r2SCAN run on In₂BiSbSe₄ in P2/m finished: minimum optical phonon frequency ω_min at the Γ point (imaginary modes negative) = -45.78 cm-1
MS0 run on CdPdAu₆ in I4/mmm (remark: doubtful) finished: density of states N(E) averaged over approximately E_F ± 0.2 eV = 0.308 states/eV per atom
HSE06 run on CuAl in Cmme finished: calculated E_gap = 0.0 eV; vs experiment: CuAl (body-centered orthorhombic): band gap = 0 eV (metallic, no gap)
HSE06 run on TaPd₂Al in P4/mmm finished: cell volume per atom = 15 Å3/atom
PBEsol run on CdMg3Se3Te in R3m finished: θ_D^el = 205.5 K
PET-OMat-S (machine-learned potential) run on CrPdFe2Ni2 in Imm2 (remark: not the ground state) finished: enthalpy of formation = 0.1 eV atom⁻¹
PBEsol run on SrGaB2S6 in R-3 finished: maximum zone-centre phonon frequency ω_max of the modelled cell = 812.0 cm-1
r2SCAN run on CaCoRuGe2 in I-4m2 finished: minimum optical phonon frequency ω_min at the Γ point (imaginary modes negative) = 139.4 cm-1